When ordered Sr0.5Ca0.5Sb2 (P-1) is calculated with r²SCAN (remark: without LO-TO splitting), the highest zone-center phonon is 173 cm⁻¹. When Ni2SrB2N (I4/mmm) (cell parameters taken from SrRh2B2N) is calculated with r²SCAN, the resistivity times mean free path, ρλ (along c) is 14.96 10⁻¹⁶ Ω m². We ran LDA (VWN) on Sc2C (discandium carbide) (R-3m) and found that its density of states within about 0.4 eV of the Fermi level is 0.799 states/eV per atom. When Mo3Ir intermetallic (Pm-3n) (ε_[111] = +2%, uniaxial) is calculated with PET-OMat-S (machine-learned potential), the volume is 15.5 Å³ per atom.